Simulation summary

crystal & symmetry & functional & remark & result \\
\hline
BaAuGa$_3$ & No. 107 & r²SCAN & - & ⟨V$_{Bader}$⟩(Ba) 25.7 Å3; ⟨V$_{Bader}$⟩(Au) 27.4 Å3; ⟨V$_{Bader}$⟩(Ga) 20.0 Å3 \\
C10H10BrNS & No. 2 & r2SCAN + SOC & - & r2SCAN gap with SOC 2.52 eV \\
La2Ni3PtSi4 & P-4m2 & r²SCAN & - & mean net atomic charge of La from Bader analysis 1.53 e; mean net atomic charge of Ni from Bader analysis -0.59 e; mean net atomic charge of Pt from Bader analysis -1.57 e; mean net atomic charge of Si from Bader analysis 0.07 e \\
SrScPd & P4/nmm & r²SCAN & - & unscreened Drude plasma energy 2.98 eV; lowest unscreened intraband plasma energy over electric-field directions 1.88 eV; lowest plasmon energy 9.65 eV; plasmonic figure of merit −ε′/ε″ at 633 nm 0.55; solar absorptance α$_s$ (opaque) 46 %; daylight transmission at 10 nm thickness 43 % \\
SrCuScTeS2 & Cmcm & r²SCAN & - & electron occupation of the 3d subshell per copper atom 9.7; occupied Cu 3d band centre relative to the VBM -2.81 eV; electron occupation of the 3d subshell per scandium atom 1.7; electron occupation of the 5s subshell per tellurium atom 1.8; occupied Te 5s band centre relative to the VBM -11.61 eV; electron occupation of the 5p subshell per tellurium atom 4.9 \\
Zr$_2$N & No. 164 & r²SCAN & - & reflectance at a wavelength of 450 nm 44 %; reflectance at a wavelength of 550 nm 47 %; reflectance at a wavelength of 633 nm 51 %; reflectance at a wavelength of 650 nm 50 % \\
Pb$_4$Cu(SO$_4$)$_2$(OH)$_6$ & No. 2 & r²SCAN & - & μ$_{0M}$ 0.035 T \\
KNa$_2$P$_3$O$_6$N$_3$H$_3$·2H$_2$O & No. 2 & r²SCAN & - & formation enthalpy -1.5 eV per atom \\
TiRh3Zn2 & Cmmm & r²SCAN & - & optical dielectric constant (real part, 633 nm) 6.6; Im(ε) at 633 nm 22 \\
TiNiPtGa & F-43m & r²SCAN & - & titanium 3d density of states at the Fermi energy per eV per titanium atom 1.20; nickel 3d density of states at the Fermi energy per eV per nickel atom 1.01; platinum 5d density of states at the Fermi energy per eV per platinum atom 0.35; gallium 4s density of states at the Fermi energy per eV per gallium atom 0.036; gallium 4p density of states at the Fermi energy per eV per gallium atom 0.34 \\
C$_{10}$H$_6$Br$_2$Cl$_4$CuN$_2$ & No. 15 & r2SCAN+rVV10 & - & formation enthalpy -0.1 eV per atom \\
ZnMnSiO$_5$ & No. 2 & r2SCAN+U shifted to the HSE06 gap & - & direct absorption edge (α = 1 μm⁻¹) 3.38 eV; calculated E$_{onset}$ − E$_g$ 0.21 eV; direct absorption edge (α = 10 μm⁻¹) 3.52 eV; 589 nm absorption coefficient due to k-conserving transitions 0.00 per μm; ideal solar cell efficiency for a 0.5 μm thick absorber with direct absorption only 1.7 % \\
MgAu$_6$Zn$_2$ & No. 164 & r²SCAN & - & resistivity × MFP, worst axis 11.3 ×10⁻¹⁶ Ω m² \\
perovskite TmVO$_3$ & - & r2SCAN+U shifted to the HSE06 gap & - & zero-frequency electronic refractive index 2.12; optical permittivity ε$_{opt}$ 4.48; refractive index at 589 nm 2.17; long-wavelength birefringence 0.069; birefringence at 589 nm 0.082; ν$_d$ 22 \\
Tl$_3$SbBr$_6$ & No. 14 & r2SCAN+rVV10 & - & mean net atomic charge of Tl from Bader analysis 0.70 e; mean net atomic charge of Sb from Bader analysis 1.43 e; mean net atomic charge of Br from Bader analysis -0.59 e \\
CsK$_2$OsO$_4$ & No. 119 & r²SCAN & - & average volume per atom 20 Å³/atom \\
Ta$_{14}$VW & No. 65 & r²SCAN & - & density of states at the Fermi level 1.05 per eV per atom \\
bcc Hf & - & r²SCAN & - & optical dielectric constant (real part, 633 nm) -4.0; Im(ε) at 633 nm 5.6 \\
Pt$_3$Cu$_2$ & No. 166 & r²SCAN & - & ⟨V$_{Bader}$⟩(Pt) 16.1 Å3; ⟨V$_{Bader}$⟩(Cu) 10.8 Å3 \\
Fr4AmO5 & C2 & r²SCAN & - & energy above the ground-state hull 22 meV atom⁻¹; theoretical density 7.79 g/cc; formation energy per atom including spin-orbit coupling -1.864 eV per atom \\
Y6C2NS3 & C2/m & r²SCAN & - & CIE 1976 lightness 59; CIELAB a* -1; CIE 1976 b* coordinate 2; chroma C* 3 \\
Ba$_2$Cu$_3$ZnF$_{14}$ & No. 15 & r²SCAN & - & energy above the ground-state hull 19 meV atom⁻¹; energy of cohesion 4.12 eV per atom; theoretical density 5.23 g/cc \\
La$_3$Y$_4$Ag & No. 123 & r²SCAN & - & reflectance at a wavelength of 450 nm 58 %; reflectance at a wavelength of 550 nm 57 %; reflectance at a wavelength of 633 nm 60 %; reflectance at a wavelength of 650 nm 60 % \\
K3CeDy3S8 & R-3m & r2SCAN+rVV10 & 4f levels left out & energy above the ground-state hull 31 meV atom⁻¹; theoretical density 4.07 g/cc \\
LaY$_2$Cu$_2$ & No. 127 & r²SCAN & - & unscreened Drude plasma energy 3.44 eV; lowest unscreened intraband plasma energy over electric-field directions 3.37 eV; lowest plasmon energy 11.97 eV; plasmonic figure of merit −ε′/ε″ at 633 nm 0.82; solar absorptance α$_s$ (opaque) 34 %; daylight transmission at 10 nm thickness 36 % \\
Sr3LaPt2 & C2/m & r²SCAN & - & elastic stiffness constant C$_{11}$ 42.8 GPa; elastic stiffness constant C$_{12}$ 24.4 GPa; elastic stiffness constant C$_{13}$ 14.5 GPa; elastic stiffness constant C$_{22}$ 47.3 GPa; elastic stiffness constant C$_{23}$ 17.1 GPa; elastic stiffness constant C$_{33}$ 51.1 GPa \\
CrMo$_2$Te$_6$ & No. 12 & r2SCAN+rVV10 & - & chromium 3d density of states at the Fermi energy per eV per chromium atom 0.26; molybdenum 4d density of states at the Fermi energy per eV per molybdenum atom 0.34; tellurium 5s density of states at the Fermi energy per eV per tellurium atom 0.008; tellurium 5p density of states at the Fermi energy per eV per tellurium atom 0.29 \\
Y$_4$GaAsSe$_2$ & No. 10 & r²SCAN & - & formation enthalpy -1.7 eV per atom \\
BaHgI4 & I41/amd & r2SCAN+rVV10 & - & average volume per atom 49 Å³/atom \\
Ti$_2$TaMn$_2$ & No. 63 & r²SCAN & - & average volume per atom 14 Å³/atom \\
USbSe & No. 129 & r2SCAN+rVV10 & - & resistivity × MFP, worst axis 201 ×10⁻¹⁶ Ω m²; spin polarization of the current -71 % \\
YMg$_2$Al & No. 123 & r²SCAN & - & calculated energy band gap 0.0 eV \\